Simulation summary

## pristine (110) facet of InP, reaction Be (adatom) + In (top layer) → Be (top layer) + In (adatom) (incorporation of an adatom), 1.47 nm² cell
r²SCAN+rVV10 results
remark: its k-points omit Γ, so the gap may be too wide
calculated gap of the thin slab with its surface states (with Be as an adatom): 1.67 eV
calculated gap of the thin slab with its surface states (with Be in the top layer, and the In atom that it displaced as an adatom nearby): 1.67 eV

## H-Ge(100) surface (2×1, 1 H on each dimer atom), etch step (*Ge)GeH3 + H(g) → *Ge• + GeH4(g) (H• breaking the last Ge-Ge back bond; once the site has reacted with 2 H2), 1.28 nm² cell
HSE06-D3(BJ)//r²SCAN+rVV10 results
remark: its k-points omit Γ, so the gap may be too wide
calculated band gap of the thin slab before the reaction step, including surface states: 1.86 eV
position of the slab's highest filled level prior to reaction, with the vacuum level set to zero: -5.15 eV
slab LUMO energy vs. vacuum before the reaction step: -3.30 eV

## Si(100)-(2×1), with one F on each dimer atom, etch step (*Si)2SiF2 + HCl(g) → (*Si)SiClF2 + *SiH (HCl breaking the Si-Si back bond; once the site has reacted with 1 F2), 1.18 nm² cell
HSE06-D3(BJ)//r²SCAN+rVV10 results
remark: its k-points omit Γ, so the gap may be too wide
calculated band gap of the thin slab before the reaction step, including surface states: 1.91 eV
position of the slab's highest filled level prior to reaction, with the vacuum level set to zero: -7.11 eV
slab LUMO energy vs. vacuum before the reaction step: -5.20 eV
calculated E_gap (thin slab, incl. surface states, TS): 1.70 eV
calculated bandgap of the thin slab with surface states in the adsorbed-product configuration: 2.03 eV

## Si3N4 (amorphous, surface NH2: 4.3 nm⁻², surface NH: 4.3 nm⁻²), etch step (*N)2SiF2 + HF(g) → (*N)SiF3 + *NH (HF breaking the Si-N back bond; once the site has reacted with 1 HF; the site also has a dative bond to *NH), at the Si that starts bonded to F at 1.64, F at 1.68, N at 1.86, N at 1.96 and N at 1.97 Å, whose 1.86 Å bond breaks, 1.16 nm² cell
HSE06-D3(BJ)//r²SCAN+rVV10 results
remark: its edge-sharing tetrahedra may be unusually reactive; one patch of a glass that a learned potential made; one site of one small amorphous model; the surface is metastable, as it has a lower form
calculated band gap Eg of the thin slab after reaction (surface states included, any gas-phase product removed): 4.91 eV
E_HOMO − E_vac of the slab (after the step, any gaseous product desorbed): -5.86 eV
vacuum-aligned lowest unoccupied level of the product slab, free of gaseous products: -0.95 eV

## (2×1) Si0.5Ge0.5(100) with one chlorine atom chemisorbed on each atom of the surface dimers, etch step (*Ge)2(*SiCl)GeCl + H(g) → (*Ge)(*SiCl)GeHCl + *Ge• (H• breaking the Ge-Ge back bond), at a site with one Ge that starts bonded to Cl at 2.16, Ge at 2.44, Ge at 2.45 and Si at 2.47 Å, whose 2.45 Å bond breaks, 1.22 nm² cell
HSE06-D3(BJ)//r²SCAN+rVV10 results
remark: its k-points omit Γ, so the gap may be too wide; one random arrangement of the alloy
calculated band gap of the thin slab before the reaction step, including surface states: 1.89 eV
position of the slab's highest filled level prior to reaction, with the vacuum level set to zero: -6.59 eV
slab LUMO energy vs. vacuum before the reaction step: -4.70 eV
calculated bandgap of the thin slab with surface states in the adsorbed-product configuration: 0.97 eV

## a-SiO2 with 4.1 Si-CH3 groups/nm², etch step (*O)2Si(CH3)2 + HCl(g) → (*O)SiCl(CH3)2 + *OH (HCl breaking the Si-O back bond), at the Si that starts bonded to O at 1.64, O at 1.65, C at 1.84 and C at 1.85 Å, whose 1.65 Å bond breaks, 1.45 nm² cell
HSE06-D3(BJ)//r²SCAN+rVV10 results
remark: one patch of a glass that a learned potential made; one site of one small amorphous model
calculated band gap of the thin slab before the reaction step, including surface states: 6.96 eV
position of the slab's highest filled level prior to reaction, with the vacuum level set to zero: -7.94 eV
slab LUMO energy vs. vacuum before the reaction step: -0.98 eV
calculated E_gap (thin slab, incl. surface states, TS): 6.26 eV